Formula & Space group & Method & Remark & ω_max(Γ) [cm-1] \\
\hline
CdHfO3 & R-3, No. 148 & PET-OMAD-S (machine-learned potential) & without LO-TO splitting & 635 \\